We ran ωB97X-D3(BJ) on gaseous AlMe3(AsH3)⁻ (doublet, in loosely held pieces, anion of: (arsine)trimethylaluminium) and found that its Al-C distance (min.) is 2.014 angstrom and its Al–As distance is 3.405 angstrom.
We ran r²SCAN+rVV10 on the reaction Zn* + CO(g) → Zn(CO)* at a top Zn atom (originally bonded to 5 F) on (110) ZnF2 (1.65 nm^2 surface supercell) (remark: not checked against measurements) and found that its energy change on ligand uptake is -0.68 eV.
When Co replacing Al (Co_Al) in α-alumina (minimum-energy configuration at every charge state) is calculated with DD-r²SCAN (remark: the supercell may bias an open shell's anisotropy; not checked against measurements), the P_min (q = +1, EF at VBM), lowest principal value of the elastic dipole tensor Pij (P > 0 for expansion) is -2.9 eV, the intermediate principal component of the defect elastic dipole in charge state +1, Fermi energy at the valence-band maximum, positive for a defect that expands the host is -2.9 eV and the largest principal value of the elastic dipole tensor in charge state +1 with the Fermi level at the VBM (positive for lattice expansion) is 4.8 eV.
We ran one-shot HSE06 on r²SCAN+rVV10 orbitals and geometries on an unsupported 6-cation-layer slab model of the brookite TiO2 (001) surface (reference cell for hkl: 9.2 × 5.4 × 5.1 Å, adsorbate loading per face: 2 HF per 50 Å²) (remark: not checked against measurements; sensitive to the arrangement of H; the k-mesh can miss a band edge) and found that its ionization energy averaged over both surfaces is 8.67 eV.
When a Ga atom (with a share of the trapped electrons; neighbours O at 1.85, 1.93 and 1.94 Å; nearest metal In at 2.71 Å; 1.51 Å from the defect) at an O vacancy (charge 0; the missing O was bonded to 1 In and 2 Ga; nearest metals Ga at 1.5 Å, In at 1.9 Å, Ga at 2.4 Å, Ga at 2.7 Å and Ga at 3.5 Å) in a-In-Ga-O (cation ratio In:Ga = 3:1) is calculated with HSE06 ΔSCF on r²SCAN geometries (remark: not checked against measurements; a learned potential made the glass), the ΔEB(Ga 2p) with respect to the pristine-film Ga average is -0.67 eV.
We ran DD-r²SCAN on Re on a lattice site (Re_Si) in silicon-I (total spin moment of 2 μB in the +1 charge state and 1 μB in the 0 charge state) (remark: such values missed their lab check) and found that its reorganization energy in charge state +1, from the optimized geometry of charge state 0 is 0.05 eV, its Huang–Rhys factor S for relaxation in charge state +1 from the geometry of charge state 0 is 1.5, its effective mode energy in charge state +1, one-dimensional +1/0 configuration coordinate is 35 meV, its reorganization energy in charge state 0, from the optimized geometry of charge state +1 is 0.06 eV, its Huang–Rhys factor S for relaxation in charge state 0 from the geometry of charge state +1 is 1.5 and its effective mode energy in charge state 0, one-dimensional +1/0 configuration coordinate is 37 meV.
When the attack of aqueous HF2⁻ on the SiGe cluster model SiH2(OH)-Si(SiH3)(GeH3)2 with cleavage of the Si–Si bond (3 extra explicit H2O, [etchant] = 1 M, associative pathway) is calculated with PBE0-D3(BJ)/SMD//B3LYP-D4 (remark: this method missed its lab check), the G_rel of the product complex (25 °C, reference: infinitely separated reactants) is -63.7 kJ mol⁻¹.
When an O atom (of a hydroxyl; neighbours Zn at 2.07 Å (which has 5 O), In at 2.09 Å (4 O); H at 0.968 Å; 0.97 Å from the defect) at an O vacancy holding two H (charge +2; as one H on metal and a hydroxyl; the missing O was bonded to 2 In, 1 Ga and 1 Zn; nearest metals Zn at 2.0 Å, Ga at 2.1 Å, In at 2.6 Å, In at 2.7 Å and Ga at 3.3 Å) in a-InGaZnO4 at a low density of 4.75 g/cm³ is calculated with HSE06 ΔSCF on r²SCAN geometries (remark: a learned potential made the glass; without the cell's charged background, about 0.2 eV higher per unit of positive charge), the ΔEB(O 1s) with respect to the pristine-film O average is 1.95 eV.